DFT results

Mg<sub>2</sub>BaSb<sub>2</sub> (space group P-3m1) by PBE+D3(BJ) -> directional harmonic mean hole mass ⟨1/m<sub>h</sub>*⟩⁻¹ 0.233 m₀
ZrTaCN (space group P4/mmm) by PET-OMAD-S (machine-learned potential) (remark: without LO-TO splitting) -> ω<sub>max</sub>(Γ) 604 cm⁻¹
B2 RuTi, +3% biaxial (110) strain at constant perpendicular cell length by DFT (LDA) -> calculated band gap 0.00 eV; vs expt.: unstrained RuTi (B2, Pm-3m): band gap = 0 eV (a metal, no gap)
B4 ZnO, (0001) plane strained biaxially by -2.25% by HSE06@PBE -> calculated smallest direct gap 2.559 eV; vs expt.: unstrained ZnO (P63mc): band gap = 3.2 eV (300 K)